WCl5 + SiHCl → W(SiHCl2)Cl4 (insertion, gas phase) / ωB97X-D3(BJ) (remark: the bond is only partly broken in the product) / Hirshfeld charge at the W center of the product 0.36 e / Hirshfeld charge at the Si center of the product 0.24 e